DFT results

* Pd3ZnIn2 (#164), wavelength: 633, thickness: 10: PBEsol, from the optical spectrum plasma energy of the free electrons 7.76 eV